Calculated properties

Formula  Space group  System  Theory  Remark  Result
hydrogenated silicon-rich silicon nitride (SRN, a-SiN:H, H atomic fraction 13%) represented by Si52N56H16  -  reaction Si-N + HCl → Si-Cl + H-N of one molecule with one Si-N bond, at one 1.78 Å bond selected for its low-energy transition state, attacked Si coordinated to 3 N and 1 Si, leaving N to 3 Si at 103° and 113° to that bond  r²SCAN+rVV10  this method missed its lab check on reaction energies; the glass is a bond-switching model; the attacked bond doesn't fully break  reaction energy (from the free gas and the empty glass, negative if favourable) -0.78 eV
metathesis reaction InF3 + SnCl4 → InClF2 + SnCl3F in the gas phase  -  -  collision theory for hard spheres 5 Å across  not checked against measurements; no saddle was found, and the real rate may be far lower; one step's saddle wasn't found in DFT  log10 of an upper bound on the rate constant in cm³ molecule⁻¹ s⁻¹ (100 °C, high-pressure limit) -9.7; log10 of an upper bound on the rate constant in cm³ molecule⁻¹ s⁻¹ (200 °C, high-pressure limit) -9.6; log10 of an upper bound on the rate constant in cm³ molecule⁻¹ s⁻¹ (300 °C, high-pressure limit) -9.6; log10 of an upper bound on the rate constant in cm³ molecule⁻¹ s⁻¹ (400 °C, high-pressure limit) -9.5
(111) BaTiO3/BaZrO3 perovskite SL  -  2 and 2 cation planes in turn, stress-free, space group Cm, pseudocubic axes a ≤ b ≤ c  r²SCAN+rVV10  not checked against measurements  lattice constant a 4.088 Å; lattice constant b 4.088 Å; lattice constant c 4.096 Å; volume per formula unit 68.45 Å³; mean bond angle at the anions that join octahedra 177.4 degrees; largest deviation of a cell angle from 90° 0.1 degrees
rhombohedral barium titanate  No. 160  Mn_{Ti}  HSE  -  distance from the Mn atom to its nearest neighbour, O (charge 0) 1.82 Å; displacement of the Mn atom from the lattice site (charge 0) 0.09 Å; distance from the Mn atom to its nearest neighbour, O (charge -1) 1.87 Å; displacement of the Mn atom from the lattice site (charge -1) 0.12 Å; distance from the Mn atom to its nearest neighbour, O (charge -2) 2.14 Å; displacement of the Mn atom from the lattice site (charge -2) 0.12 Å
Ge (germanium)  -  Hg_{Ge}, at the measured lattice, charge 0, spin 1, about C3v symmetry, nucleus: Ge with 4 Ge at 2.44 to 2.45 Å, 6.24 Å from the atom with the most spin, mean of 3 alike  DD-PBE0 on HSE06 geometries  the ground state is unsure; probably depends on the cell's size; sensitive to the k-mesh  net spin on the atom (in its Voronoi cell) 0.020 electrons
(001) face of bare monoclinic ZrO2  -  ordered monolayer of the amine C10H6F17N (R-NH2 → RNH2*, R = 1H,1H,2H,2H-perfluorodecyl), grafting density 1.86 molecules/nm², 1 per simulation cell  BEEF-vdW on rev-vdW-DF2 geometries  not checked against measurements; the surface may rebuild to a lower form  reaction energy per molecule (from the uncoated surface and the gas, negative if favourable) -1.81 eV
Al self-adatom on Al(111) with 25 at.% Mo in the outermost layer  -  -  transition-state theory on PBEsol  not checked against measurements; the added element's arrangement is assumed; the prefactor is assumed, and may be tenfold off  rate per path of exchange with a surface atom (25 °C) 3.5e+10 s⁻¹; rate per path of exchange with a surface atom (100 °C) 8.7e+10 s⁻¹
Ga diffusion along the coincident-site Cu(111)/Si3N4(0001) heterointerface (β-Si3N4)  -  9:1 coincidence cell, rotation angle 0°, Si3N4 strained by -0.3% and -0.3%  r²SCAN  this method missed its lab check; an idealized interface  energy of the substitutional Ga above the most stable state of Ga there 0.00 eV; energy of the pair of substitutional Ga and a vacancy on Cu sites above the most stable state of Ga there 0.69 eV; energy of the Ga interstitial or interstitialcy above the most stable state of Ga there 0.63 eV
4H-SiC(0001) with every top-layer Si capped by one OH  -  reaction O-H* + TiCl4 → O-TiCl3* + HCl (first ligand exchange), A_cell = 0.98 nm²  HSE06-D3(BJ)//r²SCAN+rVV10  not checked against measurements; on the hexagonally stacked one of this polytype's two terraces  adsorption energy before reaction (negative if bound) -0.52 eV; reaction energy (from the separated reactants to the separated products) -0.43 eV; reaction energy (from the separated reactants to the separated products, at the best site found) -0.65 eV; reaction energy (from the separated reactants to the adsorbed products, before desorption) -0.78 eV; desorption energy of the gaseous product 0.35 eV
amorphous oxide of Ga and Zn in the atomic ratio 1:1  -  Ga atom (bonded to 4 O; 3.98 Å from the defect) at interstitial H (charge -1; as H on metal; nearest metals Ga at 1.5 Å, Zn at 2.1 Å, Ga at 2.7 Å, Zn at 2.9 Å and Ga at 3.1 Å)  LAK on r²SCAN geometries  such values missed their lab check; a learned potential made the glass; usually not the lowest form at this charge  quadrupole coupling C_Q of ⁷¹Ga 10.7 MHz
gaseous RhCl3  -  name: rhodium trichloride  binary-encounter-Bethe (BEB) theory on G0W0 levels//ωB97X-D3(BJ)  not checked against measurements; a ground state's spin is unsure  total electron-impact ionization cross section at 12 eV 0.470 Å²; total electron-impact ionization cross section at 15 eV 2.46 Å²; total electron-impact ionization cross section at 20 eV 6.28 Å²; total electron-impact ionization cross section at 30 eV 11.2 Å²; total electron-impact ionization cross section at 50 eV 15.0 Å²; total electron-impact ionization cross section at 70 eV 15.8 Å²
amorphous In-Ga-Zn-O (In:Ga:Zn = 1:4:1)  -  Zn atom (bonded to 5 O at 1.99 to 2.29 Å), no defects, quench #6  r²SCAN with semicore states  such values missed their lab check; a learned potential made the glass  quadrupole coupling C_Q of ⁶⁷Zn 16.1 MHz